First-principles data

RuOF4* → RuOF3* + F* on Ru(0001) precovered with 15.7 Zn/nm², 1.02 nm² cell | RPBE//rev-vdW-DF2 (remark: the barrier may be far too high, as the path may not begin at the reactant's lowest pose) | energy of the activated complex relative to the reactant in the gas phase -0.69 eV